NH on unpassivated C54-TiSi2(001) (molecularly adsorbed at 0.64 per nm²) was studied in r2SCAN+rVV10 (remark: the thin slab distorts; the surface is metastable, as it has a lower form), where its net Bader charge of the adsorbate equals -1.58 e, its adsorption-induced work function change equals -0.17 eV and its absolute Hirshfeld spin moment of the adsorbate equals 0.00 Bohr magnetons.